Simulation summary

C-type dysprosium(III) oxide, interstitial Li (Li_i) by HSE06 (remark: a lower state may be missing; the carriers may be the host's own; this method missed its lab check on levels) => zero-phonon line (ZPL) for hole capture at q = 0 5.00 eV, lattice relaxation energy for hole capture by the 0 charge state 1.18 eV, ⟨ħω⟩ (h⁺ capture, initial q = 0) 47 meV, lower bound on the Huang–Rhys factor S for hole capture in charge state 0 25.1, classical barrier height Eb for nonradiative h⁺ capture at q = 0 3.07 eV, Eem (radiative h⁺ capture, initial charge 0) 3.81 eV
ordered Ge0.25Si0.75 (No. 115), substitutional Nb impurity at the Ge site (NbGe), an ordered alloy by HSE06 (remark: this method missed its lab check on levels) => zero-phonon line (ZPL) for hole capture at q = -1 0.52 eV, lattice relaxation energy for hole capture by the -1 charge state 0.06 eV, Eem (radiative h⁺ capture, initial charge -1) 0.46 eV, luminescence band width at 300 K for capture of a hole by the defect with charge -1 0.13 eV
ZnInGaO4 (R3m), interstitial Cr by DD-RSH-CAM (remark: a lower state may be missing; the guest may have taken a host atom's site; this method missed its lab check on levels) => zero-phonon line energy E_ZPL for capture of an electron by the defect with charge +4 3.25 eV, dFC (electron capture, initial charge state +4) 1.61 eV, luminescence peak if a centre of charge +4 captures an electron radiatively 1.64 eV, spectral width of the emission at T = 300 K (e⁻ capture, initial q = +4) 0.88 eV
3C-SiC (F-43m), Ba on Si's site by DD-RSH-CAM => zero-phonon line (ZPL) for hole capture at q = 0 1.47 eV, lattice relaxation energy for hole capture by the 0 charge state 0.45 eV, ⟨ħω⟩ (h⁺ capture, initial q = 0) 73 meV, lower bound on the Huang–Rhys factor S for hole capture in charge state 0 6.2, classical barrier height Eb for nonradiative h⁺ capture at q = 0 0.56 eV, Eem (radiative h⁺ capture, initial charge 0) 1.01 eV
HfO2 (Pca21), interstitial Co by HSE06 (remark: a lower state may be missing; this method missed its lab check on levels) => zero-phonon line energy E_ZPL for capture of an electron by the defect with charge +2 3.28 eV, dFC (electron capture, initial charge state +2) 1.00 eV, mean energy of the phonons coupled to electron capture by a center of charge +2 61 meV, lower bound to the Huang-Rhys S factor for electron capture at a centre in charge state +2 16.5, classical CC-diagram barrier to nonradiative electron trapping by a defect of charge +2 1.28 eV, luminescence peak if a centre of charge +2 captures an electron radiatively 2.27 eV
monoclinic ZrO2 (P21/c), interstitial Ti by HSE06 (remark: a lower state may be missing; this method missed its lab check on levels) => zero-phonon line energy E_ZPL for capture of an electron by the defect with charge +4 2.73 eV, dFC (electron capture, initial charge state +4) 1.18 eV, mean energy of the phonons coupled to electron capture by a center of charge +4 72 meV, lower bound to the Huang-Rhys S factor for electron capture at a centre in charge state +4 16.4, classical CC-diagram barrier to nonradiative electron trapping by a defect of charge +4 0.51 eV, luminescence peak if a centre of charge +4 captures an electron radiatively 1.55 eV
CuAu-ordered GaAlAs2 (P-4m2), Pb on Al's site, an ordered alloy by HSE06 (remark: this method missed its lab check on levels) => zero-phonon line (ZPL) for hole capture at q = 0 1.48 eV, lattice relaxation energy for hole capture by the 0 charge state 0.22 eV, ⟨ħω⟩ (h⁺ capture, initial q = 0) 26 meV, lower bound on the Huang–Rhys factor S for hole capture in charge state 0 8.6, classical barrier height Eb for nonradiative h⁺ capture at q = 0 1.81 eV, Eem (radiative h⁺ capture, initial charge 0) 1.26 eV
rhombohedral yttrium oxide fluoride, interstitial P (P_i) by r²SCAN with HSE06 band edges (remark: a lower state may be missing) => zero-phonon line energy E_ZPL for capture of an electron by the defect with charge +2 3.41 eV, dFC (electron capture, initial charge state +2) 1.11 eV, mean energy of the phonons coupled to electron capture by a center of charge +2 65 meV, lower bound to the Huang-Rhys S factor for electron capture at a centre in charge state +2 17.1, classical CC-diagram barrier to nonradiative electron trapping by a defect of charge +2 1.20 eV, spectral width of the emission at T = 300 K (e⁻ capture, initial q = +2) 0.68 eV
2H-WS2 (P63/mmc), interstitial H by HSE06 (remark: a charge may not be stable; not checked against measurements) => zero-phonon line (ZPL) for hole capture at q = 0 1.00 eV, lattice relaxation energy for hole capture by the 0 charge state 0.70 eV, ⟨ħω⟩ (h⁺ capture, initial q = 0) 52 meV, lower bound on the Huang–Rhys factor S for hole capture in charge state 0 13.4, classical barrier height Eb for nonradiative h⁺ capture at q = 0 0.03 eV
alpha-aluminium oxide, substitutional Pd impurity at the Al site (PdAl) by HSE06 => zero-phonon line energy E_ZPL for capture of an electron by the defect with charge 0 4.51 eV, dFC (electron capture, initial charge state 0) 1.46 eV, mean energy of the phonons coupled to electron capture by a center of charge 0 90 meV, lower bound to the Huang-Rhys S factor for electron capture at a centre in charge state 0 16.3, classical CC-diagram barrier to nonradiative electron trapping by a defect of charge 0 1.59 eV, luminescence peak if a centre of charge 0 captures an electron radiatively 3.05 eV
Al7BN8 (No. 8), substitutional Ti impurity at the B site (TiB), an ordered alloy by HSE06 (remark: this method missed its lab check on levels) => zero-phonon line (ZPL) for hole capture at q = 0 3.08 eV, lattice relaxation energy for hole capture by the 0 charge state 0.90 eV, ⟨ħω⟩ (h⁺ capture, initial q = 0) 83 meV, lower bound on the Huang–Rhys factor S for hole capture in charge state 0 10.8, classical barrier height Eb for nonradiative h⁺ capture at q = 0 1.32 eV, Eem (radiative h⁺ capture, initial charge 0) 2.18 eV
rutile tin(IV) oxide, substitutional Gd impurity at the Sn site (GdSn) by r²SCAN with HSE06 band edges + a polaron self-interaction correction (remark: this method missed its lab check on levels) => zero-phonon line energy E_ZPL for capture of an electron by the defect with charge 0 1.97 eV, dFC (electron capture, initial charge state 0) 1.06 eV, mean energy of the phonons coupled to electron capture by a center of charge 0 49 meV, lower bound to the Huang-Rhys S factor for electron capture at a centre in charge state 0 21.8, classical CC-diagram barrier to nonradiative electron trapping by a defect of charge 0 0.19 eV, spectral width of the emission at T = 300 K (e⁻ capture, initial q = 0) 0.63 eV
tetragonal PbTiO3 (P4mm), Cr on Ti's site by HSE06 (remark: this method missed its lab check on levels) => zero-phonon line energy E_ZPL for capture of an electron by the defect with charge 0 2.12 eV, dFC (electron capture, initial charge state 0) 1.25 eV, mean energy of the phonons coupled to electron capture by a center of charge 0 84 meV, classical CC-diagram barrier to nonradiative electron trapping by a defect of charge 0 0.15 eV, luminescence peak if a centre of charge 0 captures an electron radiatively 0.87 eV, spectral width of the emission at T = 300 K (e⁻ capture, initial q = 0) 0.79 eV
boron nitride (No. 216), substitutional As impurity at the N site (AsN) by r²SCAN with HSE06 band edges => zero-phonon line energy E_ZPL for capture of an electron by the defect with charge +1 4.71 eV, dFC (electron capture, initial charge state +1) 0.52 eV, mean energy of the phonons coupled to electron capture by a center of charge +1 136 meV, lower bound to the Huang-Rhys S factor for electron capture at a centre in charge state +1 3.8, classical CC-diagram barrier to nonradiative electron trapping by a defect of charge +1 8.39 eV, spectral width of the emission at T = 300 K (e⁻ capture, initial q = +1) 0.63 eV
ordered In0.125Al0.875N (No. 8), substitutional Gd impurity at the In site (GdIn), an ordered alloy by DD-RSH-CAM => zero-phonon line energy E_ZPL for capture of an electron by the defect with charge +1 4.27 eV, dFC (electron capture, initial charge state +1) 0.81 eV, mean energy of the phonons coupled to electron capture by a center of charge +1 69 meV, lower bound to the Huang-Rhys S factor for electron capture at a centre in charge state +1 11.6, classical CC-diagram barrier to nonradiative electron trapping by a defect of charge +1 3.71 eV, luminescence peak if a centre of charge +1 captures an electron radiatively 3.46 eV
zinc-blende BP (F-43m), Cu on B's site by r²SCAN with HSE06 band edges (remark: may be too deep; this method missed its lab check on levels) => zero-phonon line energy E_ZPL for capture of an electron by the defect with charge +1 1.52 eV
zinc-blende CdS (F-43m), interstitial Mo by r²SCAN with HSE06 band edges (remark: a lower state may be missing; an unsure finite-size correction) => zero-phonon line (ZPL) for hole capture at q = +2 1.09 eV, lattice relaxation energy for hole capture by the +2 charge state 0.98 eV, ⟨ħω⟩ (h⁺ capture, initial q = +2) 17 meV, lower bound on the Huang–Rhys factor S for hole capture in charge state +2 55.9, classical barrier height Eb for nonradiative h⁺ capture at q = +2 0.00 eV
ordered Hf0.5Zr0.5O2 (No. 65), substitutional Na impurity at the Hf site (NaHf) by r²SCAN with HSE06 band edges + a polaron self-interaction correction => zero-phonon line energy E_ZPL for capture of an electron by the defect with charge -2 4.22 eV, dFC (electron capture, initial charge state -2) 1.48 eV, mean energy of the phonons coupled to electron capture by a center of charge -2 51 meV, lower bound to the Huang-Rhys S factor for electron capture at a centre in charge state -2 29.1, classical CC-diagram barrier to nonradiative electron trapping by a defect of charge -2 1.27 eV, spectral width of the emission at T = 300 K (e⁻ capture, initial q = -2) 0.74 eV
alpha-aluminum trifluoride (No. 167), interstitial Na (Na_i) by DD-RSH-CAM (remark: a lower state may be missing; this method missed its lab check on levels) => zero-phonon line (ZPL) for hole capture at q = 0 14.87 eV, lattice relaxation energy for hole capture by the 0 charge state 3.90 eV, ⟨ħω⟩ (h⁺ capture, initial q = 0) 53 meV, lower bound on the Huang–Rhys factor S for hole capture in charge state 0 73.9, classical barrier height Eb for nonradiative h⁺ capture at q = 0 7.72 eV, Eem (radiative h⁺ capture, initial charge 0) 10.97 eV
GaAl7N8 (Cm), Si on N's site, an ordered alloy, on the 2a site with 3 Al + 1 Ga neighbours at a mean 1.91 Å by DD-RSH-CAM (remark: this method missed its lab check on levels) => zero-phonon line energy E_ZPL for capture of an electron by the defect with charge 0 2.68 eV, dFC (electron capture, initial charge state 0) 0.66 eV, mean energy of the phonons coupled to electron capture by a center of charge 0 80 meV, lower bound to the Huang-Rhys S factor for electron capture at a centre in charge state 0 8.3, classical CC-diagram barrier to nonradiative electron trapping by a defect of charge 0 1.55 eV, luminescence peak if a centre of charge 0 captures an electron radiatively 2.02 eV
Pb2ZrTiO6 (R3m), Ce on Pb's site, on the 3a site with 9 O neighbours at a mean 2.77 Å by HSE06 (remark: not checked against measurements) => zero-phonon line energy E_ZPL for capture of an electron by the defect with charge +2 2.83 eV, dFC (electron capture, initial charge state +2) 1.29 eV, mean energy of the phonons coupled to electron capture by a center of charge +2 59 meV, classical CC-diagram barrier to nonradiative electron trapping by a defect of charge +2 0.46 eV, luminescence peak if a centre of charge +2 captures an electron radiatively 1.54 eV, spectral width of the emission at T = 300 K (e⁻ capture, initial q = +2) 0.72 eV
ordered In0.75Al0.25As (No. 215), substitutional Na impurity at the Al site (NaAl), an ordered alloy by DD-RSH-CAM (remark: may be too deep; not converged with the cell's size; a charge may not be stable) => zero-phonon line energy E_ZPL for capture of an electron by the defect with charge -1 0.60 eV, dFC (electron capture, initial charge state -1) 0.24 eV, mean energy of the phonons coupled to electron capture by a center of charge -1 15 meV, lower bound to the Huang-Rhys S factor for electron capture at a centre in charge state -1 15.4, classical CC-diagram barrier to nonradiative electron trapping by a defect of charge -1 0.14 eV, luminescence peak if a centre of charge -1 captures an electron radiatively 0.37 eV
aluminium antimonide, substitutional Ge impurity at the Al site (GeAl) by HSE06 (remark: this method missed its lab check on levels) => zero-phonon line (ZPL) for hole capture at q = 0 1.19 eV, lattice relaxation energy for hole capture by the 0 charge state 0.16 eV, ⟨ħω⟩ (h⁺ capture, initial q = 0) 29 meV, lower bound on the Huang–Rhys factor S for hole capture in charge state 0 5.4, classical barrier height Eb for nonradiative h⁺ capture at q = 0 1.70 eV, Eem (radiative h⁺ capture, initial charge 0) 1.03 eV
gallium monoarsenide, substitutional Au impurity at the Ga site (AuGa) by HSE06 => zero-phonon line (ZPL) for hole capture at q = -2 0.81 eV, lattice relaxation energy for hole capture by the -2 charge state 0.13 eV, ⟨ħω⟩ (h⁺ capture, initial q = -2) 24 meV, lower bound on the Huang–Rhys factor S for hole capture in charge state -2 5.4, classical barrier height Eb for nonradiative h⁺ capture at q = -2 0.86 eV, Eem (radiative h⁺ capture, initial charge -2) 0.67 eV